DFT results

formula	symmetry	method	optical absorption edge at 1 μm⁻¹ (direct transitions only) [eV]	calculated offset of the absorption onset above the band gap [eV]	optical absorption edge at 10 μm⁻¹ (direct transitions only) [eV]	direct contribution to the absorption coefficient at 589 nm [per μm]	ideal solar cell efficiency η (thickness L = 0.5 μm, direct absorption) [%]
BrO2RaSb	Cmcm	r²SCAN shifted to the HSE06 gap	4.39	0.79	5.16	0.00	0.1
Sr2SiSe4	Ama2	r²SCAN+rVV10 shifted to the HSE06 gap	3.95	0.52	4.11	0.00	0.1